Computed values

4H-SiC (space group P63mc), O on C's site next to a vacancy of Si, 4H polytype, charge +1, spin 3/2, on the hexagonal site of C and the quasi-cubic site of Si, about Cs symmetry | PBEsol on HSE06 geometries (remark: such values missed their lab check; a state with opposed spins is lower; not HSE06's ground state; not corrected for spin contamination; values under 150 MHz may be the supercell's) | spin-spin dipolar zero-field splitting parameter D: 1073 MHz | magnitude of the spin-spin contribution to the fine-structure parameter E: 14 MHz